Simulation summary

compound & symmetry & system & functional & remark & result \\
\hline
Fe$_{3}$Cr & #221 & - & DFT-PBEsol & doubtful & D(E) averaged from about 0.2 eV below to about 0.2 eV above E$_{F}$ 1.005 states/eV per atom; mean carrier speed at the Fermi energy 3.352 10⁵ m/s; degree of spin polarisation around E$_{F}$ -41.85 %; Hill-averaged shear modulus G$_{H}$ 150.3 GPa; E$_{Hill}$ 369.6 GPa; elastic constant C$_{11}$ 354.1 GPa \\
TiNi4Au & F-43m & at 5 GPa & DFT-PBEsol & - & D(E) averaged from about 0.2 eV below to about 0.2 eV above E$_{F}$ 0.627 states/eV per atom \\
Gd3SnO & Pm-3m & - & DFT-HSE06 & - & D(E) averaged from about 0.2 eV below to about 0.2 eV above E$_{F}$ 0.553 states/eV per atom; degree of spin polarisation around E$_{F}$ 37.72 %; maximum spin magnetic moment on a single atom 7.138 μB \\
Al$_{2}$NiCo$_{2}$Ru & #156 & pressure: 7.5 GPa & DFT-HSE06 & - & D(E) averaged from about 0.2 eV below to about 0.2 eV above E$_{F}$ 0.264 states/eV per atom; degree of spin polarisation around E$_{F}$ -22.06 %; maximum spin magnetic moment on a single atom 1.586 μB \\
VNi8 & I4/mmm & - & MVS & doubtful & D(E) averaged from about 0.2 eV below to about 0.2 eV above E$_{F}$ 1.020 states/eV per atom; degree of spin polarisation around E$_{F}$ -68.86 %; maximum spin magnetic moment on a single atom 0.751 μB \\
Ni$_{5}$Co & #189 & - & DFT-r2SCAN & - & D(E) averaged from about 0.2 eV below to about 0.2 eV above E$_{F}$ 1.342 states/eV per atom; degree of spin polarisation around E$_{F}$ -78.50 %; maximum spin magnetic moment on a single atom 2.029 μB \\
Mn4Fe2GaSn & Pmmm & - & r2SCAN-L & - & D(E) averaged from about 0.2 eV below to about 0.2 eV above E$_{F}$ 0.804 states/eV per atom; degree of spin polarisation around E$_{F}$ 0.20 %; maximum spin magnetic moment on a single atom 2.518 μB \\
V6RuCo & Pm-3 & - & MS1 & - & D(E) averaged from about 0.2 eV below to about 0.2 eV above E$_{F}$ 0.742 states/eV per atom \\